Calculated properties

a shorted capacitor of polar (Pca21) Hf0.5Zr0.5O2 (001) between W(110) electrodes, 8 cation planes thick, ordered alloy, bcc W strained to fit the film, abrupt single-domain model, polarization counted from cubic fluorite, with 1/2 H added for each outermost cation at its top interface, at the top electrode by r2SCAN+rVV10 (remark: this method missed its lab check; includes any change in the interface's bonding) -> change in electron barrier height on polarisation reversal (pointing away from the electrode minus towards it) -0.09 eV, effective interfacial screening length -0.007 angstrom